Computed values

| Crystal | Symmetry | Case | Method | Remark | Result |
|---|---|---|---|---|---|
| AlNbTiC | P-3m1 | +0.75% (0001) biaxial strain | DFT (PBE) | - | density of states within about 0.2 eV of the Fermi energy 0.321 states/eV per atom; total energy per atom referenced to zero strain 1.650 meV atom⁻¹; mean biaxial stress (tension positive) 2.530 GPa |
| MoWSe6 | Amm2 | - | vdW-DF-cx | - | density of states within about 0.2 eV of the Fermi energy 0.458 states/eV per atom |
| SrScSn2Si2 | Amm2 | -1% biaxial strain in the (001) plane | DFT-LDA | - | density of states within about 0.2 eV of the Fermi energy 0.445 states/eV per atom; mean biaxial stress (tension positive) -1.093 GPa |
| AlBaSi | P-6m2 | (0001) biaxial strain, ε∥ = -1.5%, ε⊥ = 0 | r²SCAN+D3(BJ) | - | density of states within about 0.2 eV of the Fermi energy 0.461 states/eV per atom; average vF 4.928 10⁵ m/s; total energy per atom referenced to zero strain 6.418 meV atom⁻¹; mean biaxial stress (tension positive) -2.570 GPa |
| NiFe2Pt3 | Pmm2 | lattice fixed to that of Mn3Fe2Ni | DFT (r2SCAN) | - | density of states within about 0.2 eV of the Fermi energy 0.685 states/eV per atom; DOS spin polarization near EF -6.34 %; maximum atom-resolved spin moment 2.731 Bohr magnetons |
| Nb3Co | Pm-3n | - | optB88-vdW | - | density of states within about 0.2 eV of the Fermi energy 0.909 states/eV per atom |
| MnP-type nickel monogermanide | - | strained +4.5% in shear between [100] and [010] | DFT (PBEsol) | - | density of states within about 0.2 eV of the Fermi energy 0.334 states/eV per atom |
| GaTi3 | P4/mmm | - | DFT (r2SCAN) | - | density of states within about 0.2 eV of the Fermi energy 1.151 states/eV per atom; average vF 2.835 10⁵ m/s |
| Ag3Co | P-6m2 | (0001) biaxial strain, ε∥ = +2%, ε⊥ = 0 | RPBE | - | density of states within about 0.2 eV of the Fermi energy 0.736 states/eV per atom; average vF 4.365 10⁵ m/s; DOS spin polarization near EF -60.15 %; maximum atom-resolved spin moment 1.909 Bohr magnetons |
| silver antimony diselenide | P4/mmm | +1.5% uniaxial deformation along [110], cell otherwise fixed | DFT-LDA | - | density of states within about 0.2 eV of the Fermi energy 0.277 states/eV per atom; average vF 4.356 10⁵ m/s; total energy per atom referenced to zero strain 2.241 meV atom⁻¹; longitudinal stress in uniaxial tension (+) or compression (−) 2.009 GPa |
| Ga3AlN2As2 | P3m1 | on the lattice of Ga3AlN2P2 | PBE+D3(BJ) | - | density of states within about 0.2 eV of the Fermi energy 0.115 states/eV per atom |
| face-centered cubic aluminium | - | +2% uniaxial deformation along [111], cell otherwise fixed | revPBE | - | density of states within about 0.2 eV of the Fermi energy 0.392 states/eV per atom; average vF 15.25 10⁵ m/s |
| CuNiCo | P3m1 | -3% uniaxial deformation along [1-100], cell otherwise fixed | DFT (PBE) | - | density of states within about 0.2 eV of the Fermi energy 1.077 states/eV per atom; average vF 2.998 10⁵ m/s; DOS spin polarization near EF -68.15 %; maximum atom-resolved spin moment 1.616 Bohr magnetons; total energy per atom referenced to zero strain 10.47 meV atom⁻¹; longitudinal stress in uniaxial tension (+) or compression (−) -10.49 GPa |
| CdSnSSe | Pm | +1.5% (001) biaxial strain | optB88-vdW | - | density of states within about 0.2 eV of the Fermi energy 0.055 states/eV per atom |
| VTaN2 | P-6m2 | lattice fixed to that of TaNbN2 | SCAN | doubtful | density of states within about 0.2 eV of the Fermi energy 0.071 states/eV per atom |
| zinc-blende GaBi | F-43m | - | DFT (PBE) | - | density of states within about 0.2 eV of the Fermi energy 0.124 states/eV per atom |